DFT results

TaNiP (No. 62), neutral B interstitial, 24-atom supercell, referenced to the pure elements / SOGGA (remark: doubtful: it includes the strain energy of another functional's geometry) / energy of formation: 3.0 eV